Cd3Mg3S4Te2 [#8], neutral magnesium self-interstitial (Mg_i), supercell size: 36 atoms, reference: pure elements / PBEsol (remark: doubtful: a label or description may not fit the structure that was computed) / ΔEf 0.77 eV
PSb3Te4Y8 [#166], neutral missing tellurium atom (v_Te) (site 1 of 2), supercell size: 32 atoms, reference: pure elements / r²SCAN+D3(BJ)+SOC (remark: doubtful: it includes the strain energy of another functional's geometry) / ΔEf 4.38 eV
Ca2Ga3Ir4Zn [#115], neutral missing iridium atom (v_Ir) (site 2 of 3), supercell size: 40 atoms, reference: pure elements / HSE06 (remark: doubtful: it includes the strain energy of another functional's geometry) / ΔEf 1.43 eV
BiCsNb2O7 [#26], neutral oxygen self-interstitial (O_i), supercell size: 44 atoms, reference: pure elements / vdW-DF-cx (remark: doubtful: it includes the strain energy of another functional's geometry) / ΔEf 0.21 eV
BaZnIn [C2/m], neutral Zn interstitial, 24-atom cell, from the pure elements / r²SCAN / ΔEf 0.65 eV
NbSi8W3 [#123], neutral missing silicon atom (v_Si) (site 2 of 4), supercell size: 48 atoms, reference: pure elements / MS-B86bl (remark: doubtful: it includes the strain energy of another functional's geometry) / ΔEf 2.83 eV
As2CuLuZn [#156], neutral copper self-interstitial (Cu_i), supercell size: 30 atoms, reference: pure elements / PBEsol / ΔEf 1.25 eV
AlGa3In2Sb6 [#6], neutral aluminum-on-gallium antisite (Al_Ga) (site 3 of 3), supercell size: 24 atoms, reference: pure elements / PBEsol / ΔEf -0.01 eV